Computed values

crystal & symmetry & system & method & remark & result & lab value \\
\hline
Hf3ZrCN3 & Pmm2 & neutral Zr vacancy, calculated in a cell of 32 atoms & PBEsol & - & average outward displacement of the defect's nearest neighbors 0.048 Å; maximum change in position of a host atom 0.069 Å & - \\
Hf3TiN4 & I4/mmm & P on the N site (next to 4 Hf and 2 Ti), site fraction 1/16 & WC & - & electronic density of states near the Fermi level (within about 0.4 eV) 0.370 states/eV per atom & - \\
Si2CGe & P3m1 & neutral Ge antisite on the Si site (4-fold site), 36 atoms per supercell, pure elements as reference & optB88-vdW & doubtful: it includes the strain energy of another functional's geometry & defect formation energy 0.68 eV & - \\
Al3AsSb2 & P3m1 & - & PBEsol & - & unit-cell edge length a 4.241 Å; length of lattice vector c 10.40 Å & - \\
RbTi2CP & P4mm & - & PBEsol & - & calculated VBM–CBM gap 0.00 eV & - \\
CoNi3Si8 & Pm-3m & Ag substituting for Ni, 1 in 6 & PET-OMat-S (machine-learned potential) & - & substitutional energy 3.19 eV & - \\
SbPO4 & P21/m & - & PBE+D3(BJ) & - & V/N 13.5 A^3/atom & - \\
Ru3Ga4 & P-1 & under -0.5% of biaxial strain in the (100) plane & r2SCAN & - & electronic density of states near the Fermi level (within about 0.4 eV) 0.670 states/eV per atom & - \\
NaSbO2 (001) surface & C2/c & film thickness 8.7 Å & vdW-DF-cx & - & electron affinity 2.68 eV & - \\
CdAuP3 & C2/m & - & SevenNet-l3i5 (machine-learned potential) & - & Debye temperature ΘD from the average sound velocity 176.9 K & - \\
Bi2InSbS6 & Cm & 2D sheet, 2 monolayers & HSE06@PBE & doubtful & E_vac − E_VBM 6.64 eV & - \\
α-quartz SiO2 (0001) surface & - & film thickness 16.3 Å & PBEsol & - & electron affinity 4.57 eV & SiO2 (phase not stated): electron affinity 0.9 eV \\